formula & space group & system & theory & energy of formation [eV] \\
\hline
Al5NP4 & I-4, tetragonal & neutral vacancy on the phosphorus sublattice, 30-atom cell, from the pure elements & GAM & 3.71 \\
Hf3TaS7Se & P3m1, trigonal & neutral vacancy on the hafnium sublattice (site 3 of 3), 36-atom cell, from the pure elements & rVV10 & 6.38 \\